Simulation summary

[PBEsol] AgSn2InTe4 (P2/m): formation energy from the elements = -0.22 eV per atom
[HSE06] AsIn3Se4Zn (P1): formation energy from the elements = -0.65 eV per atom
[PET-MAD-S 1.6 (machine-learned potential)] Sc3SbIn2F14 (Imm2): formation energy from the elements = -3.40 eV per atom
[PBEsol] As4Rh4SeTe3 (R3): formation energy from the elements = -0.54 eV per atom
[PBEsol] BeMnTe2 (I-42d): formation energy from the elements = -0.14 eV per atom
[PBEsol] Cr3Cu (Cmmm): formation energy from the elements = 0.16 eV per atom
[r²SCAN+D3(BJ)] S5Se2Sn4Te (P3m1): formation energy from the elements = -0.45 eV per atom
[r²SCAN] In3S2SeTe (P-1), P-1 order with 80% unlike pairs: formation energy from the elements = -0.59 eV per atom